First-principles data

gaseous GaF2Cl was studied in RPBE//r2SCAN+rVV10 (remark: only r2SCAN+rVV10 has a lab check's verdict), where its association energy of two monomers per dimer, negative if bound equals -1.11 eV. Within RPBE//r2SCAN+rVV10, gaseous AlF2(CH3) (remark: only r2SCAN+rVV10 has a lab check's verdict) is found to have an association energy of two monomers per dimer, negative if bound of -1.50 eV.